1. CsAg$_{2}$As [R$\bar{3}$m]: DFT-PBE volume 32 Å3/atom
2. MoN$_{2}$H$_{2}$ [R3m]: vdW-DF3-opt2 volume 8 Å3/atom
3. ordered SiNI$_{0.5}$Cl$_{0.5}$ [Pc]: r²SCAN+rVV10 volume 20 Å3/atom
4. ScAlB$_{4}$ [P6/mmm]: DFT-r2SCAN volume 9 Å3/atom
5. TiBe$_{2}$B$_{4}$ [Immm]: DFT-r2SCAN volume 8 Å3/atom
6. Li$_{7}$TlSe$_{2}$ [I4/mmm]: r²SCAN+rVV10 volume 18 Å3/atom
7. Ca$_{2}$PdBN$_{2}$ [P4/mmm]: DFT-r2SCAN volume 15 Å3/atom
8. Al$_{3}$B$_{4}$N [Cm]: DFT-r2SCAN volume 10 Å3/atom
9. SrZnSbF [P4/nmm]: r²SCAN+rVV10 volume 21 Å3/atom
10. samarium orthoantimonate (SmSbO$_{4}$) [P2$_{1}$/c]: DFT-r2SCAN volume 13 Å3/atom
11. RbAlGe$_{2}$Te$_{6}$ [P1]: r²SCAN+rVV10 volume 35 Å3/atom
12. rubidium dibromoiodide (RbIBr$_{2}$) [Pnma]: r²SCAN+rVV10 volume 36 Å3/atom